Crystal & Functional & Result \\
\hline
conversion of adsorbed CCHCCHCH(C)O and adsorbed oxygen into adsorbed CCHCCCH(C)O and adsorbed OH on Ru(10$\bar{1}$5) & rev-vdW-DF2 & C-H distance in the transition state (breaking bond) 1.47 Å; H-O distance in the transition state (forming bond) 1.24 Å; magnitude of the transition state's imaginary frequency (rigid slab) 1577 cm-1; net Bader charge on the adsorbate in the transition state -2.44 e; zero-point correction to the forward barrier -0.21 eV \\
conversion of adsorbed CH$_3$CCCCH$_3$ and adsorbed oxygen into adsorbed CH$_3$CCCCH$_2$ and adsorbed OH on Mo(110) & rev-vdW-DF2 & C-H distance in the transition state (breaking bond) 1.57 Å; H-O distance in the transition state (forming bond) 1.20 Å; magnitude of the transition state's imaginary frequency (rigid slab) 1301 cm-1; net Bader charge on the adsorbate in the transition state -2.48 e; zero-point correction to the forward barrier -0.14 eV \\
*CH$_2$CHC(O)CHCHCHC → *CH$_2$CHC(O)CHCCHC + *H over Rh(111) & rev-vdW-DF2 & C-H distance in the transition state (breaking bond) 1.61 Å; magnitude of the transition state's imaginary frequency (rigid slab) 806 cm-1; net Bader charge on the adsorbate in the transition state -0.82 e; zero-point correction to the forward barrier -0.16 eV \\
elementary step cyclo[C(CHCH)CHCHCHCH]* → cyclo[C(CHCH)CCHCHCH]* + H* on the Ir(211) surface & rev-vdW-DF2 & C-H distance in the transition state (breaking bond) 1.47 Å; magnitude of the transition state's imaginary frequency (rigid slab) 793 cm-1; net Bader charge on the adsorbate in the transition state -0.50 e; zero-point correction to the forward barrier -0.18 eV \\